Simulation summary

| Formula | Space group | Method | N_4d(E_F) of Ag in states/(eV·Ag atom) | N_5s(E_F) of In in states/(eV·In atom) | N_5p(E_F) of In in states/(eV·In atom) | N_4s(E_F) of Ga in states/(eV·Ga atom) | N_4p(E_F) of Ga in states/(eV·Ga atom) |
|---|---|---|---|---|---|---|---|
| Ag3InGa9 | C2/m | r2SCAN | 0.062 | 0.15 | 0.27 | 0.11 | 0.30 |